- BiAsO3 in P21/c, scheme: MBD-FI, parts: layers: HSE06+MBD-FI (on r2SCAN+D4's structures) interlayer binding energy (HSE06+MBD-FI) 24.0 meV Å⁻²